Computed values

chalcopyrite CdGeAs₂, at 2 GPa by evGW@r2SCAN → calculated bandgap energy 0.7 eV; vs lab value: CdGeAs2 (I-42d) at ambient pressure: band gap = 0.53 eV
ordered Ag₂In₀.₅Ga₀.₅ (Cmcm, #63), -1% biaxial strain in the (100) plane by HSE06 → calculated bandgap energy 0.0 eV
Cs2RbKCd4P4 (C2/m), -1% biaxial strain in the (010) plane by r2SCAN → lattice parameter a 22.96 Å, lattice constant b 4.444 Å, c lattice constant 7.583 Å, theoretical density 4.383 g/cm3, mean distance to the closest neighbouring atom 2.920 Å, distance from cadmium to the closest atom in its first coordination shell 2.531 Å
Pt10NiPd (P2/m) by PBEsol → theoretical density 19.73 g/cm3, mean distance to the closest neighbouring atom 2.671 Å
FeMoF₆ (R-3, #148), on the lattice of CuMoF6 by PBEsol → calculated bandgap energy 0.0 eV
Pt5PbP (P4/mmm), +2.4% biaxial strain in the (110) plane by PBEsol → near-Fermi-level density of states (DOS, window half-width ≈ 0.2 eV) 0.391 states/eV per atom, elastic strain energy 20.78 meV atom⁻¹, mean in-plane normal stress in the tension-positive convention 8.178 GPa
GaNbO₄ (C2/m, #12), -0.75% uniaxial strain along [100] by LDA (remark: doubtful) → hole conductivity effective mass (directional harmonic mean) 2.442 m_e
Pb₂Ge₃C (Cm, #8) by AM05 → calculated bandgap energy 0.0 eV